Computed values

We ran PBEsol on the (110) face of NiThSi (space group No. 109) (5.7 Å film) and found that its surface energy σ is 1.71 J/m2.
We ran SCAN on AuNa5Br4 (space group No. 12) and found that its computed band gap E_g is 3.43 eV.
We ran LDA on PbSr2Ba2GeS8 (space group No. 6) and found that its directionally averaged hole effective mass (harmonic mean) is 0.497 mₑ.
We ran r²SCAN+SOC on BiInAu2 (space group No. 187) and found that its average volume per atom is 24.0 Å³ per atom.
When Pt2TeSCl4 (space group No. 1) is calculated with GLLB-SC, the electron effective mass m* is 0.86 mₑ.
We ran PBEsol on Bi replacing Sn (site 3 of 4) in ordered Sn0.25Ge0.6875Si0.0625 (space group No. 156) (1 in 12) and found that its N(E) within ~0.4 eV of E_F is 0.212 states/eV per atom.
When the (001) face of VB3 (space group No. 12) (5.5 Å film) is calculated with r²SCAN, the work function Φ is 4.42 eV.
We ran LDA on the (11-20) face of Pd2MgSr (space group No. 166) (4.5 Å film) (remark: doubtful: it includes the strain energy of another functional's geometry) and found that its surface energy σ is 1.05 J/m2.
We ran PBEsol+SOC on the (10-10) face of Ni2W (space group No. 191) (7.0 Å film) and found that its surface energy σ is 3.01 J/m2.
We ran AM05 on Pt3Sn4 (space group R-3m) and found that its N(E) within ~0.4 eV of E_F is 0.332 states/eV per atom.
We ran r²SCAN on S replacing O (next to 1 Cd and 3 Zn) in Zn5CdO6 (space group No. 21) (1 in 12) and found that its unit-cell parameter a is 4.729 Å, its unit-cell parameter b is 13.94 Å, its c lattice constant is 4.721 Å, its avg. dopant–NN distance (4 neighbors) is 2.292 Å and its ΔV_atom/V_atom is 4.176 %.
When Ni replacing Cd in orthorhombic CdP2 (1 in 8) is calculated with PBEsol, the energy of substitution is 0.65 eV.
When Sc replacing Lu in InCuLu (space group No. 157) (1 in 9) is calculated with HSE06, the energy of substitution is 0.13 eV.
We ran r²SCAN+D3(BJ) on a sheet of NbWTe4 (space group Cm) (1 layer) and found that its energy of cleavage is 0.48 J/m2.
When a two-dimensional (2D) nanosheet of BiSBr (space group No. 11) (1 layer) is calculated with HISS, the electron affinity χ is 4.78 eV.
We ran vdW-DF3-opt1 on Ag replacing Zn in ZnRhY6 (space group No. 12) (1 in 4) (remark: doubtful: it includes the strain energy of another functional's geometry) and found that its energy of substitution is 0.12 eV.